Simulation summary

With rev-vdW-DF2, we obtain for Sc-doped Ir(100) (one substitutional dopant, site 3.8 Å below the surface) (remark: this method missed its lab check on pure metals; the real surface reconstructs, unlike this one) an E<sub>f</sub>(Sc_Ir) with respect to solid Sc and Ir of -1.96 eV.
Calculations on interstitial chlorine just below the molybdenum (111) surface (Cl areal density 1.9 nm⁻², energetically preferred site between 2.15 and 4.3 Å deep) with rev-vdW-DF2 (remark: this method missed its lab check on pure metals) yield a chlorine incorporation energy for μ_Cl = E(HCl) − ½ E(H<sub>2</sub>) (gas-phase references, negative if exothermic) of 5.98 eV and a ΔE relative to on-surface Cl of 8.13 eV.
With HSE06, we obtain for a tin-on-silicon substitution next to copper in an interstitial position (Sn<sub>Si</sub>–Cu<sub>i</sub>) in quartz (SiO<sub>2</sub>) [P3<sub>2</sub>21, #154] (charge 0, spin 1/2, about C1 symmetry, nucleus: O with 1 Si at 1.61 Å, 1 Cu at 2.05 Å and 1 Sn at 2.11 Å, 2.11 Å from the atom with the most spin) (remark: this charge is never the stable one) a ¹⁷O principal hyperfine coupling constant (smallest in magnitude) of -110 MHz, a principal component of A(¹⁷O) with the second-largest magnitude of -111 MHz, a principal component of A(¹⁷O) with the largest absolute value of -185 MHz and a core-polarization contribution to the ¹⁷O isotropic hyperfine coupling constant of 18.9 MHz.
With TASK on r2SCAN geometries, we obtain for manganese-doped GaAs (F-43m) with a dopant concentration of 6.9×10²⁰ atoms/cm³ (3.12% of the gallium replaced) (neutral dopant in a -43m configuration, repeated periodically, cell clamped at the dopant-free r2SCAN lattice, SO coupling ignored) (remark: not checked against measurements) a L-valley offset from the conduction band edge in the undoped material of 0.337 eV and a change in L-valley energy upon doping, measured from the conduction band edge of 0.006 eV.
With PBEsol ΔSCF on r2SCAN geometries, we obtain for a substitutional tin atom next to lithium in an interstitial position (Sn<sub>Ge</sub>–Li<sub>i</sub>) in Ge (at the measured lattice, charge +1, atom: Li with 9 Ge at 2.53 to 2.88 Å and 1 Sn at 2.89 Å, part of the defect) (remark: such values missed their lab check, which had only other elements; one k-point can split like atoms by about 0.3 eV) a Li 1s BE shift referenced to the Li_i defect with charge +1 of -0.01 eV.
With r2SCAN on HSE06 geometries, we obtain for a chlorine-on-carbon substitution next to antisite silicon on the carbon sublattice (Cl<sub>C</sub>–Si<sub>C</sub>) in 4H-SiC [P6<sub>3</sub>mc, #186] (4H phase, S = 1/2 center at the C h site and C k site, net charge +2 e, local symmetry close to Cs) a total carbon spin population of 0.27 electrons, a total chlorine spin population of 0.02 electrons and a total silicon spin population of 0.71 electrons.
With r2SCAN+rVV10, we obtain for a surface Si atom (bonded to 3 N, and to N of the adsorbate; 0.3 Å below the adsorbate-free surface's top heavy atom; one of 2 alike) beside intact adsorbed SiH(NMe2)3 on adsorbate-free β-Si<sub>3</sub>N<sub>4</sub>(0001) (areal coverage of 0.67 per square nanometer) (remark: the surface is metastable, as it has a lower form; at best metastable, as a reacted form is lower) a shortest Si–N bond length of 1.63 angstrom, a distance from Si to its farthest bonded N neighbor of 1.80 angstrom and a Si–N bond length to the adsorbate of 1.93 angstrom.
Calculations on interstitial Ta in hexagonal La2O3 [P-3m1] (in the lowest form on its migration path) with HSE06 (remark: a rival form or path lies close; the supercell may bias an open shell's anisotropy; not checked against measurements) yield a P<sub>min</sub> (q = +2, E<sub>F</sub> at VBM), lowest principal value of the elastic dipole tensor P<sub>ij</sub> (P > 0 for expansion) of 4.7 eV, a middle eigenvalue of the elastic dipole tensor, charge state +2, E<sub>F</sub> at the valence band maximum (positive for lattice expansion) of 4.8 eV and a highest principal component of the elastic dipole tensor, P<sub>max</sub> (charge state +2, Fermi level at the valence band maximum, positive for expansion of the host) of 17.5 eV.
With r2SCAN+rVV10, we obtain for an isolated Mg adatom at the A-type step (square microfacet) of Hf(0001) (remark: this method missed its lab check on barriers; the slab's magnetism may be an artefact) an energy barrier for hops parallel to the step, at its lower edge of 0.265 eV, a step-down diffusion barrier via the hopping mechanism, relative to the upper-edge site of 0.702 eV and an activation energy for step descent via the exchange mechanism, starting at the upper edge of 1.262 eV.
With HSE06 ΔSCF on r2SCAN geometries, we obtain for a Ga atom (with a share of the trapped electrons; neighbours O at 1.88, 1.89 and 1.93 Å; nearest metal Ga at 2.56 Å; 1.48 Å from the defect) at an O vacancy with one H 2.8 Å away (charge -1; as H on metal; the missing O was bonded to 2 Ga and 2 Zn; the metals nearest to the vacant site are Ga at 1.5 Å, Ga at 1.6 Å, Zn at 2.5 Å, Zn at 2.8 Å and Ga at 3.6 Å) in low-density amorphous InGaZnO<sub>4</sub> (5.24 g/cm³) (remark: not checked against measurements; a learned potential made the glass; metals trap two of the electrons, and in HSE06 such forms are almost never as stable as charge +1; without the cell's charged background, about 0.2 eV higher per unit of positive charge) a Ga 2p core-level binding energy shift relative to the Ga average in the defect-free film of -0.52 eV.
With r2SCAN, we obtain for Te on Cd's site in zinc-blende CdTe [F-43m] (charge 0) (remark: such values missed their lab check, which had only other elements) an initial-state Te 3d core-level shift ΔE<sub>B</sub> with respect to the perfect crystal for the atom at 0.5 Å from the defect centre of 0.72 eV, a Te 3d ΔBE (initial state, defective minus perfect crystal, 3-atom average at 3.0 Å from the defect center) of 0.26 eV, an initial-state Te 3d core-level shift ΔE<sub>B</sub> with respect to the perfect crystal for the atom at 3.3 Å from the defect centre of -0.64 eV, a Cd 3d ΔBE (initial state, defective minus perfect crystal, 3-atom average at 4.4 Å from the defect center) of 0.01 eV, a Cd 3d ΔBE (initial state, defective minus perfect crystal, 2-atom average at 4.7 Å from the defect center) of 0.07 eV and a Te 3d ΔBE (initial state, defective minus perfect crystal, 3-atom average at 5.0 Å from the defect center) of 0.04 eV.
Calculations on the reaction Ga-O + HBr → Ga-Br + H-O of one molecule with one Ga-O bond in vitreous Ga<sub>2</sub>O<sub>3</sub> (attack on Ga bonded to 6 O, cleaving one typical 2.01 Å bond to O that links 3 Ga, at 112° and 136° to that bond) with r2SCAN+rVV10 (remark: a learned potential made the glass) yield a calculated zone-centre energy gap of the cell prior to the molecule's arrival of 2.60 eV.
Calculations on a Ga atom (bonded to 4 O; 3.21 Å from the defect) at an O vacancy holding one H (charge +1; as H on metal; the missing O was bonded to 1 In, 1 Ga and 1 Zn; nearest metals Ga at 1.7 Å, In at 2.3 Å, Zn at 2.4 Å, In at 3.3 Å and Zn at 3.3 Å) in amorphous In-Ga-Zn oxide (In:Ga:Zn = 2:1:2) with r2SCAN (remark: not checked against measurements; a learned potential made the glass; without the cell's charged background, about 0.2 eV higher per unit of positive charge; with the core hole its sign may differ) yield an initial-state Ga 1s core-level binding energy shift relative to the Ga average in the defect-free film of 0.33 eV and an initial-state chemical shift of the Ga 1s XPS binding energy from the same atom's defect-free value of 0.01 eV.
With HSE06, we obtain for Er on Al's site in Ga7AlAs8 [F-43m] (an ordered alloy) an Er–As nearest-neighbour bond length for charge 0 of 2.69 angstrom and a displacement of Er from the lattice site in charge state 0 of 0.11 angstrom.
Calculations on bond scission RuCl2(CO)3* → RuCl(CO)3* + Cl* on Ru/Si-terminated CsCl-structure RuSi(110) bearing 16.5 Ru per nm² (0.97 nm² surface supercell) with r2SCAN+rVV10//rev-vdW-DF2 (remark: the same calculation in rev-vdW-DF2 missed its lab check on clean surfaces' barriers; the program warned about an electronic state; no saddle, as the path falls straight to the products; further bonds break past the saddle; the top lies below the separated reactants or products) yield a top of the proposed energy profile, with the gas-phase reactant as the zero of energy of -6.89 eV.
With ωB97M-V//ωB97X-D3(BJ), we obtain for the gas-phase ligand exchange W(CH3)6 + GeH4 → WH(CH3)5 + GeH3CH3 (remark: not checked against measurements) an enthalpy of activation at 298 K (singlet pathway, from separated reactants) of 81.6 kJ/mol.